DFT results

DFT (r2SCAN) predicts that ordered W0.5Mo0.5IrRu2 (Amm2) (remark: without LO-TO splitting) has a highest optical phonon frequency at Γ of 241 1/cm.
hybrid DFT (HSE06) gives Y3Cu2In3 (P-62m) (remark: without LO-TO splitting) a highest optical phonon frequency at Γ of 164 1/cm.
PET-OMat-S (machine-learned potential) gives VNiPd (Pmmn) (remark: without LO-TO splitting) a highest optical phonon frequency at Γ of 260 1/cm.
PET-OMat-S (machine-learned potential) gives TaTi3Si2 (Fmm2) (remark: without LO-TO splitting) a highest optical phonon frequency at Γ of 436 1/cm.
DFT (PBEsol) predicts that ZnAsP (P3m1) (remark: without LO-TO splitting) has a highest optical phonon frequency at Γ of 289 1/cm.
MACE-MPA-0 (machine-learned potential) gives Zr4Mo7Ge6 (Im-3m) (remark: without LO-TO splitting) a highest optical phonon frequency at Γ of 217 1/cm.
rev-vdW-DF2 predicts that CaBi2S4 (R-3m) (remark: without LO-TO splitting) has a highest optical phonon frequency at Γ of 272 1/cm.
MACE-MPA-0 (machine-learned potential) gives TlS (I4/mcm) (on the lattice of TlSe) (remark: without LO-TO splitting) a highest optical phonon frequency at Γ of 275 1/cm.